Simulation summary

TiAl2 (space group Cmmm, No. 65), Ru_Ti, 1 out of 12 by SOGGA => density of states within about 0.4 eV of the Fermi energy 0.523 states/eV per atom
CaCoNiGe2 (100) surface (space group I-4m2, No. 119), 5.9-Å-thick slab by HSE06 (remark: doubtful) => work function 3.82 eV
CsHgTlCl6 (space group P312, No. 149) by GAM (remark: doubtful: it includes the strain energy of another functional's geometry) => formation enthalpy -0.97 eV per atom
BaLaTe2 (11-20) surface (space group R-3m, No. 166), 9.3-Å-thick slab by rMS-RPBEl (remark: doubtful: it includes the strain energy of another functional's geometry) => specific surface energy 0.50 J m-2
Zr6In4AlGa (space group I4/mmm) by LDA (remark: doubtful: it includes the strain energy of another functional's geometry) => formation enthalpy -0.44 eV per atom
La5YSb6 (space group C2/m, No. 12), neutral Va_Sb (site 1 of 2), 36-atom supercell, elemental reference states by r2SCAN => E_form 3.48 eV
Pt5Pd3 (space group P4/mmm, No. 123), neutral Va_Pd (site 2 of 2), platinum-rich, 32 atoms/cell by MACE-MPA-0 (machine-learned potential) => E_form 1.09 eV
Ta2MoVS8 (space group Pmm2, No. 25), neutral S_Ta (site 1 of 2), 24-atom supercell, elemental reference states by HSE06+D3(BJ) (remark: doubtful: it includes the strain energy of another functional's geometry) => E_form 6.18 eV
La3Ga3Ge (space group Imm2), (010) surface, 6.6 Å film by r2SCAN => density of states within about 0.2 eV of the Fermi energy 0.912 states/eV per atom
Zr5C3Sn2 (space group P-1, No. 2), neutral Va_Zr (site 3 of 3), 30-atom supercell, elemental reference states by MS-PBEl (remark: doubtful: it includes the strain energy of another functional's geometry) => E_form 5.07 eV
Hf4NbC5 (space group C2/m, No. 12) by r2SCAN => density of states within about 0.4 eV of the Fermi energy 0.194 states/eV per atom
YCu4 (space group I4/mmm, No. 139) by LDA => density of states within about 0.2 eV of the Fermi energy 0.430 states/eV per atom
Ti5RhCo4 (space group P4/mmm) by WC => magnetization M 0.25 μB/atom
scheelite-type SrMoO4 (space group I41/a, No. 88), H_O, doped with 12.5% hydrogen by LDA (remark: doubtful: differences from other cells or methods may come from unequal k-meshes, smearings or other settings) => maximum site-projected spin moment 0.626 Bohr magnetons
Hf4S3Se3Te2 (space group P1) by r2SCAN => density of states within about 0.4 eV of the Fermi energy 0.147 states/eV per atom
Be2ZnTe3 (010) surface (space group Cc, No. 9), 6.1-Å-thick slab by HISS+SOC => computed lowest direct bandgap 2.583 eV
LuBiO3 (11-20) surface (space group R3c, No. 161), 11.8-Å-thick slab by HISS => computed electronic band gap 4.20 eV
Mn6Ga5 (space group P63/mmc, No. 194) by r2SCAN => cell length a 8.388 Å, lattice constant c 5.357 Å
Co3Ni3Cu (space group P63/m, No. 176) by mBEEF (remark: doubtful: it includes the strain energy of another functional's geometry) => formation enthalpy 0.03 eV per atom
LaAg3In2 (10-10) surface (space group P63/mmc, No. 194), 8.3-Å-thick slab by r2SCAN => computed electronic band gap 0.00 eV
Cs2KRbTe4Se2 (space group Cm, No. 8) by LDA => conduction-band effective mass 0.44 m_0
WRh2Al (space group P4/mmm, No. 123) by OFR2 => density of states within about 0.4 eV of the Fermi energy 0.385 states/eV per atom
MnFe4Ni (010) surface (space group Amm2, No. 38), 8.5-Å-thick slab by r2SCAN (remark: doubtful) => specific surface energy 2.30 J m-2
BaRuZnP, (100) film, thickness t ≈ 8 Å (ordered-cell indices) by TASK => density of states within about 0.2 eV of the Fermi energy 0.424 states/eV per atom
MgLaSc2Pd4 (space group R-3m, No. 166) by PBEsol (remark: without LO-TO splitting) => highest phonon wavenumber at q = 0 (without LO–TO splitting) 308 cm-1
RbNa2AuO2 (space group Pnnm, No. 58), Ca_Na, 1 out of 16 by r2SCAN+rVV10 (remark: doubtful) => net spin magnetic moment per cell 0.000 Bohr magnetons, maximum site-projected spin moment 0.000 Bohr magnetons
B2 VRu (space group Pm-3m, No. 221), W_V, 1 out of 16 by PBEsol => substitutional energy 1.04 eV
Ba2V3O9 (space group P21, No. 4) by r2SCAN+D3(BJ) => maximum site-projected spin moment 0.768 Bohr magnetons
Ta2Nb2VN5 (space group P-6m2, No. 187), neutral Va_Nb, 40-atom supercell, elemental reference states by r2SCAN+D3(BJ)-ATM => E_form 4.15 eV
SbBO3 (space group P-1, No. 2), sheet, thickness of 4 layers by rVV10 => avg. NN distance r_NN 1.515 Å, distance between the outermost atomic planes 22.46 Å, mean interlayer d-spacing 6.188 Å
BaI4 (100) surface (space group P-1, No. 2), 5.7-Å-thick slab by PBEsol => EA 4.38 eV
RhPt2Cu2Ni3 (space group C2/m, No. 12) by MACE-MPA-0 (machine-learned potential) => mean atomic volume 12.9 Å3/atom